Computed values

Calculations on the reaction [C2H3O2]* + MoF6 → F* + [C2H3O2]MoF5* at a full inhibitor layer of acetic acid (bound by AcOH → C2H3O2* + ½ H2; 7.4 per nm²) on bare W(110) surface (10 Pa gas pressure, 1.48 nm² cell) with transition-state theory on r2SCAN+rVV10 (remark: not checked against measurements; each molecule is taken to wait as the bound ion; with estimated vibrations) yield a log10 of the reverse rate constant in s⁻¹ at 400 °C of -4.6 and a log10 of the reactive uptake coefficient at 400 °C of -15.5.